crystal  case  theory  remark  result
a-SiO2 (4.1 OH/nm²)  isopropoxodimethylaluminium adsorbed on a full inhibitor layer of acetic acid (bound by AcOH + OH* → C2H3O2* + H2O; 3.4 per nm²), supercell area of 1.45 nm²  transition-state theory on r2SCAN+rVV10  not checked against measurements; one patch of a glass that a learned potential made; the slab has a lower form; with estimated vibrations  Arrhenius activation energy for molecular desorption (250 °C) 1.38 eV; log10 A (s⁻¹), molecular desorption, 250 °C 20.6; log10 of the rate coefficient for molecular desorption in s⁻¹ at 150 °C 4.2; log10 of the rate coefficient for molecular desorption in s⁻¹ at 250 °C 7.3; log10 of the rate coefficient for molecular desorption in s⁻¹ at 350 °C 9.4
amorphous Si3N4 surface with 4.3 NH2 nm⁻² and 4.3 NH nm⁻²  B2H6 adsorbed, supercell area of 1.16 nm²  transition-state theory on r2SCAN+rVV10  not checked against measurements; one patch of a glass that a learned potential made; the slab has a lower form  Arrhenius activation energy for molecular desorption (250 °C) 0.29 eV; log10 A (s⁻¹), molecular desorption, 250 °C 14.8; log10 of the rate coefficient for molecular desorption in s⁻¹ at 150 °C 11.3; log10 of the rate coefficient for molecular desorption in s⁻¹ at 250 °C 12.0; log10 of the rate coefficient for molecular desorption in s⁻¹ at 350 °C 12.4; log10 of the rate coefficient for molecular desorption in s⁻¹ at 450 °C 12.7